Calculations on L12 TiAl3 (space group Pm-3m) with r²SCAN yield a ΔE$_{f}$ of -0.4 eV/atom. Measurements on TiAl3 (I4/mmm) find a formation enthalpy of -34 kcal/mol.
Calculations on tetragonal SnSr$_{6}$SiO$_{2}$ (space group P4/mmm, No. 123) (2 + 2 superlattice) with r²SCAN yield a ΔE$_{f}$ of -1.6 eV/atom.
Calculations on Ni2Pd2Au (space group Pmmm) (1 + 1 superlattice) with r²SCAN (remark: doubtful: it includes the strain energy of another functional's geometry) yield a ΔE$_{f}$ of 0.0 eV/atom.
Calculations on tetragonal SnInCu$_{6}$ (space group P4/mmm, No. 123) (1 + 1 superlattice) with r²SCAN yield a ΔE$_{f}$ of 0.0 eV/atom.
Calculations on tetragonal Au$_{3}$RhHf$_{2}$ (space group P4mm, No. 99) with GGA-PBEsol yield a ΔE$_{f}$ of -0.7 eV/atom.
Calculations on orthorhombic SnY (space group Cmcm, No. 63) with r2SCAN+D3(BJ) (remark: doubtful: it includes the strain energy of another functional's geometry) yield a ΔE$_{f}$ of -0.9 eV/atom.
With GGA-PBEsol, we obtain for hexagonal Rh$_{3}$Ir$_{3}$Pu$_{2}$B$_{4}$ (space group P6/mmm, No. 191) (1 + 1 superlattice) a ΔE$_{f}$ of -0.6 eV/atom.
With r²SCAN, we obtain for tetragonal AlAgCo$_{2}$ (space group P4/mmm, No. 123) (remark: doubtful: it relaxed to a cell whose proportions differ from the given one's by over 8%) a ΔE$_{f}$ of 0.1 eV/atom.
Calculations on tetragonal Al$_{2}$Ni$_{4}$IrRuC (space group P4mm, No. 99) (1 + 1 superlattice) with r²SCAN yield a ΔE$_{f}$ of -0.3 eV/atom.
Calculations on orthorhombic Cd$_{2}$SiGeN$_{4}$ (space group P222$_{1}$, No. 17) (2 + 2 superlattice) with LDA (remark: doubtful: it includes the strain energy of another functional's geometry) yield a ΔE$_{f}$ of -0.7 eV/atom.
Calculations on rhombohedral W$_{3}$Mo$_{3}$Si$_{2}$ (space group R$\bar{3}$, No. 148) (2 + 2 superlattice) with vdW-DF3-opt1 yield a ΔE$_{f}$ of -0.2 eV/atom.
With r²SCAN, we obtain for Hf3Pt2Ni (space group P21/m) a ΔE$_{f}$ of -1.0 eV/atom.
Calculations on tetragonal FeMoTa$_{2}$ (space group P4/mmm, No. 123) with r²SCAN yield a ΔE$_{f}$ of -0.1 eV/atom.
Calculations on orthorhombic WVBC (space group Pmn2$_{1}$, No. 31) (1 + 1 superlattice) with SCAN (remark: doubtful: it includes the strain energy of another functional's geometry) yield a ΔE$_{f}$ of 0.0 eV/atom.
Calculations on orthorhombic CoScBC (space group Pmm2, No. 25) (3 + 3 superlattice) with GGA-PBEsol yield a ΔE$_{f}$ of -0.4 eV/atom.
Calculations on cubic IrRuGa$_{2}$ (space group Fm$\bar{3}$m, No. 225) with vdW-DF2 (remark: doubtful: it includes the strain energy of another functional's geometry) yield a ΔE$_{f}$ of -0.1 eV/atom.
Calculations on MoAsP (space group Pmc21) (1 + 1 superlattice) with GGA-PBEsol yield a ΔE$_{f}$ of -0.4 eV/atom.
Calculations on rhombohedral CuLaO$_{3}$ with SevenNet-l3i5 (machine-learned potential) yield a ΔE$_{f}$ of -2.0 eV/atom.
Calculations on tetragonal PdTa$_{2}$ (space group I4/mcm, No. 140) with r²SCAN yield a ΔE$_{f}$ of -0.1 eV/atom.
Calculations on monoclinic W$_{5}$Mo$_{5}$Nb$_{2}$ (space group P2/m, No. 10) (1 + 1 superlattice) with GGA-PBEsol yield a ΔE$_{f}$ of -0.1 eV/atom.
With AM05, we obtain for tetragonal RuWHf$_{4}$ (space group P4/mmm, No. 123) (remark: doubtful: it includes the strain energy of another functional's geometry) a ΔE$_{f}$ of -0.1 eV/atom.
With GGA-PBEsol, we obtain for tetragonal In$_{3}$Hf (space group I4/mmm, No. 139) a ΔE$_{f}$ of -0.2 eV/atom.
Calculations on HfTiW4N2 (space group P21/m) (2 + 2 superlattice) with TM (remark: doubtful: it includes the strain energy of another functional's geometry) yield a ΔE$_{f}$ of -0.8 eV/atom.
Calculations on monoclinic CoFe$_{3}$Mo (space group Cm, No. 8) with MACE-MPA-0 (machine-learned potential) yield a ΔE$_{f}$ of 0.1 eV/atom.
Calculations on rhombohedral CdHgSTe (space group R3m, No. 160) with LDA yield a ΔE$_{f}$ of -0.3 eV/atom.
Calculations on monoclinic Pt$_{4}$Ta$_{2}$Zr$_{2}$SiGe$_{3}$ (space group Pm, No. 6) (1 + 1 superlattice) with GGA-PBEsol yield a ΔE$_{f}$ of -0.8 eV/atom.
With GGA-PBEsol, we obtain for orthorhombic CoMn (space group Cmcm, No. 63) a ΔE$_{f}$ of 0.0 eV/atom.
With HSE06, we obtain for rhombohedral Zn$_{3}$CoMg$_{2}$ (space group R$\bar{3}$m, No. 166) (remark: doubtful: it includes the strain energy of another functional's geometry) a ΔE$_{f}$ of 0.0 eV/atom.
Calculations on tetragonal AuPtTaMg (space group P4mm, No. 99) (1 + 1 superlattice) with GGA-PBEsol yield a ΔE$_{f}$ of -0.5 eV/atom.
Calculations on monoclinic Cu$_{2}$C$_{2}$N$_{2}$SeS (space group Pm, No. 6) (3 + 3 superlattice) with HSE06 yield a ΔE$_{f}$ of 0.2 eV/atom.
Calculations on hexagonal In$_{2}$Au (space group P6$_{3}$/mmc, No. 194) with GGA-PBEsol yield a ΔE$_{f}$ of -0.1 eV/atom. As measured, In2Au (Fm-3m) has a formation enthalpy of -18 kcal/mol (298.15 K).
With HSE06, we obtain for orthorhombic SrS$_{3}$ (space group Aea2, No. 41) a ΔE$_{f}$ of -1.1 eV/atom.